{"compound": "Ba4As2O", "space_group": "P21/m", "method": "HSE06 hybrid DFT", "computed band gap [eV]": 1.17}
{"compound": "alpha-Ga4GeO8", "space_group": "C2/m", "method": "HSE06 hybrid DFT", "computed band gap [eV]": 4.25}
{"compound": "AsO₆V₂", "space_group": "P2₁2₁2₁", "method": "HSE06 hybrid DFT", "computed band gap [eV]": 2.34}
{"compound": "GdTa6Cl18", "space_group": "R-3", "method": "HSE06 hybrid DFT", "computed band gap [eV]": 0.63}